{"compound": "a free-standing (211) film of 2 cation layers cut from antipolar orthorhombic (Pbca) Hf0.5Zr0.5O2", "system": "indexed on a 10.0 × 5.2 × 5.1 Å cell, Hf and Zr in alternate planes, bare", "method": "PBEsol on r2SCAN+rVV10 geometries", "remark": "not checked against measurements; it may have no barrier to the lower form; only metastable", "γ_surf (mean of both faces) [J m⁻²]": 1.24, "energy with respect to the bulk monoclinic (P21/c) phase [meV per cation]": 914.1, "size of the vacuum-level shift from one face to the other [eV]": 0.03}
{"compound": "a free-standing (011) film of 6 cation layers cut from polar orthorhombic (Pca21) ZrO2", "system": "polar axis c, 1×2 cell, with 1 × (O²⁻ added on the positive face and O²⁻ taken off on the negative face) per 76 Å² cell", "method": "r2SCAN on r2SCAN+rVV10 geometries", "remark": "not checked against measurements", "γ_surf (mean of both faces) [J m⁻²]": 1.54, "energy with respect to the bulk monoclinic (P21/c) phase [meV per cation]": 658.0, "E_rel of the parent crystal (reference: bulk monoclinic P21/c) [meV per cation]": 50.0, "E_vac(P+ face) − E_vac(P− face) [eV]": 0.30}
{"compound": "unsupported (011) nanosheet comprising 8 cationic layers of m-HfO2 (P21/c)", "system": "with 1 × (3 O replaced by 2 N) on each face per 37 Å² cell", "method": "one-shot HSE06 on r2SCAN+rVV10 orbitals and geometries", "remark": "not checked against measurements", "γ_surf (mean of both faces, relative to the crystal and free NH3 and H2O at 0 K) [J m⁻²]": 3.61, "relative energy (references: monoclinic P21/c bulk, free NH3 and free H2O, 0 K) [meV per cation]": 1049.5, "E_sub per 2 N replacing 3 O (bare film reference, NH3 source, H2O by-product, negative if favorable) [eV]": 4.640, "change in ionization potential relative to the bare film (from the bulk VBM, averaged over both surfaces) [eV]": -0.41}
{"compound": "dinickel silicide", "space_group": "Pnma, #62", "system": "(101) surface, outer planes as cut: Si/Ni/Ni/Si at depths of 0.0/0.3/1.1/1.4 Å, axes: 5.0 × 3.7 × 7.0 Å", "method": "rev-vdW-DF2", "remark": "not checked against measurements", "γ_surf (at mid-range chemical potentials) [J m⁻²]": 2.45, "γ_surf (Si-poor limit) [J m⁻²]": 2.55, "γ_surf (Si-rich limit) [J m⁻²]": 2.34}
{"compound": "unsupported 7-cation-layer slab model of the brookite TiO2 (001) surface", "system": "indexed on a 9.2 × 5.4 × 5.1 Å cell, bare", "method": "r2SCAN+rVV10", "remark": "not checked against measurements", "γ_surf (mean of both faces) [J m⁻²]": 1.40, "size of the vacuum-level shift from one face to the other [eV]": 0.00}